Calculated properties

Within r2SCAN, the Pd<sub>2</sub>SnSe<sub>3</sub>(0001) surface in #164 (5.0 Å thin film) is found to have a specific surface energy of 0.37 J/m^2.
Within r2SCAN, C substituting for P in BaGaP2O8 in C2/m (1 in 8) is found to have a ΔE<sub>sub</sub> of 6.83 eV.
Mo substituting for Bi in Ta3Bi2S6 in P63/mcm (1 in 8) was studied in r2SCAN (remark: doubtful: two programs disagree under PBEsol), where its density of states within about 0.4 eV of the Fermi energy equals 0.366 states/eV per atom, its total spin moment per cell equals 2.713 μ_B and its highest spin moment of any atom equals 2.931 μ_B.
A Cd-on-Cu substitution in CuHgF<sub>5</sub> in #12 (1 of 4 replaced) was studied in optPBE-vdW, where its theoretical maximum gap around the Fermi energy equals 1.403 eV and its theoretical energy gap between occupied and unoccupied states equals 0.000 eV.